Computed values

DFT (PBEsol) gives the band of the scissor of CH2 bonded to C and N (mixed with the antisymmetric deformation of CH3 bonded to C; the higher in wavenumber of 2 such; one mode per cell) at the reacting site before the step O-H* + (O)2Hf(NEtMe)2* → (O)3Hf(NEtMe)* + HNEtMe (earlier: Hf(NEtMe)4 binds at O-H and loses NEtMe as HNEtMe, then the grafted group loses NEtMe as HNEtMe to another O-H) on SiO₂ (amorphous, surface OH: 4.1 nm⁻²) (lateral cell size 1.5 nm²) (remark: such values missed their lab check in r2SCAN+rVV10; one small patch, and a learned potential made the glass) a harmonic normal-mode frequency of 1439 cm⁻¹.